Computed values

[PBEsol ΔSCF on r²SCAN geometries] α-quartz silica (P3221, No. 154), V_Si-Hf_Si, charge 0, atom: O with 1 Si at 1.60 Å and 1 Hf at 2.05 Å, 1.7 Å from the defect (remark: such values missed their lab check): O 1s core-electron binding energy shift (ΔCEBE) relative to the pristine lattice = -1.79 eV
[LAK on r²SCAN geometries] InGaZnO4 (amorphous, low density, 5.53 g/cm³), In atom (bonded to 5 O; 3.30 Å from the defect) at an O vacancy (charge 0; the missing O was bonded to 2 Ga and 3 Zn; nearest metals Zn at 1.7 Å, Ga at 1.7 Å, Ga at 2.3 Å, Zn at 2.4 Å and Zn at 2.5 Å) (remark: such values missed their lab check, which had only other elements; a learned potential made the glass): ¹¹⁵In nuclear quadrupole coupling constant (C_Q) = 162 MHz
[RPBE] Cl at a symmetric tilt GB (Σ11, GB plane (113), rotation axis [1-10]) in Mo (bcc), solute coverage 1.01 atoms/nm² (remark: the same calculation in r2SCAN missed its lab check): lowest segregation energy E_seg,min with respect to the most stable solute site in bulk Mo (negative if bound) = -2.20 eV
[r²SCAN+rVV10] polar Pca2_1 Hf0.5Zr0.5O2(001) slab between the (110) faces of two tungsten electrodes shorted together, 8 cation planes thick, ordered alloy, bcc W strained to fit the film, abrupt single-domain model, polarization counted from cubic fluorite, with W in place of all the outermost cations and 1 O added for each outermost cation at its top interface, polarized toward the top interface, planes counted from the interface that the polarization points away from (remark: not checked against measurements): cation–anion polar displacement along the film normal in cation plane 8 = 0.37 Å
[ωB97M-V//ωB97X-D3(BJ)] gaseous C10H15 (SMILES [CH2]C1=C(C)C(C)C(C)=C1C) (remark: not checked against measurements): adiabatic ionisation energy = 6.65 eV
[ωB97X-D3(BJ)] gaseous Si(CH3)3(NHSiH2NHSiH2N(CH3)2): net dipole moment = 0.50 D
[ωB97X-D3(BJ)] gas-phase reaction SiCl(CH3)3 + CH3OH → SiCl(CH3)2(OCH3) + CH4: change in entropy from reactants to products at 298 K and 1 bar = -10.8 J/(mol K), zero-point energy difference (products minus reactants) = -1.6 kJ/mol
[rev-vdW-DF2] AlH2I(ads) → AlHI(ads) + H(ads) on IrAl(110) with mixed Al/Ir termination (remark: this method missed its lab check; a bond is so stretched that an adsorbate may be little more than its pieces): energy barrier for the surface reaction from the adsorbed initial state = 0.10 eV